ωB97M-V//ωB97X-D3(BJ) run on dissociative electron capture by gaseous BH2(CO) to give BH(CO) + H⁻ (remark: not checked against measurements) finished: thermochemical threshold E_th(0 K) = 3.05 eV
r²SCAN run on wurtzite AlN doped with 4.17% Er on the cation sites, stress-free, one quasi-random Al46Er2N48 cell (remark: the same calculation in r2SCAN+rVV10 missed its lab check) finished: ion-clamped dielectric constant perpendicular to c = 4.31, high-frequency relative permittivity ε_∞ along c = 4.48
r2SCAN+rVV10 run on (10-10)-oriented 180° domain wall in Al0.333Ga0.667N with the wurtzite structure, the zigzag inversion boundary IDB*, one random arrangement of 216 sites finished: a-axis length of the single-domain crystal = 3.151 Å, single-domain lattice parameter c = 5.115 Å
r2SCAN+rVV10 run on non-crystalline HfO2 with 6.7 surface OH groups per square nanometer, reaction O-H* + Hf(NEtMe)4 → O-Hf(NEtMe)3* + HNEtMe (Hf(NEtMe)4 = tetrakis(ethylmethylamido)hafnium) at a full inhibitor layer of butylphosphonic acid (bound by BuPO3H2 + OH* → PC4H10O3* + H2O; 3.3 per nm²), less one molecule per cell,, 1.19 nm² cell (remark: not checked against measurements; one patch of a glass that a learned potential made) finished: transition-state energy referenced to the reactants at infinite separation = -1.03 eV, activation barrier relative to the adsorbed state = 0.30 eV, shift of the transition-state energy by the inhibitor, inhibited less uninhibited surface, each at its best site = 1.13 eV, reaction energy from the separated reactants to the adsorbed products = -1.18 eV, overall reaction energy, separated reactants to separated products = -1.57 eV
ωB97M-V/C-PCM//B3LYP-D4 with no outer waters run on reaction of [Zr(OH)4(H2O)2] with C2H8O7P2 in water to give [Zr(C2H5O7P2)(OH)(H2O)4] and H2O, ligand, in any protonation state: 1-hydroxyethane-1,1-diphosphonate (remark: not checked against measurements, and ωB97M-V/SMD's mean absolute error on binding constants is 8.1 log units) finished: logarithmic equilibrium constant log K at 25 °C = 17.4
ωB97X-D3(BJ) run on gas-phase TaBr5 + SiCl3 abstraction product complex before separation into TaBr4 and SiBrCl3, doublet finished: ΔS(298 K, 1 bar) relative to separated reactants = -170.8 J/(mol K), internuclear distance R(Ta–Cl) of the additional bond between the two reactant fragments = 2.84 Å, MBO of the extra Ta–Cl bond between the two reactants = 0.24, net Hirshfeld charge on the first reactant moiety = -0.26 e, net unpaired spin population on the atoms from the first reactant = 0.96
PBE0-D3(BJ)/SMD//B3LYP-D4 with 12 explicit outer waters run on [Ga(H2O)6]3+ + Br- = [GaBr(H2O)5]2+ + H2O (aqueous) (remark: the same calculation in ωB97M-V/SMD missed its lab check; the method's mean absolute error on like measurements is 2.2 log units) finished: log10 of the association constant at 25 °C = -2.7
r²SCAN run on Mg and Ti co-doped wurtzite GaN (16.7% and 16.7% of cation sites, respectively), (0001) film at 0% biaxial strain, one quasi-random Ga32Mg8Ti8N48 cell (remark: not checked against measurements) finished: static dielectric tensor component ε_11 = ε_22 at constant strain (3 ∥ c) = 10.85, static k value along c at fixed strain = 12.58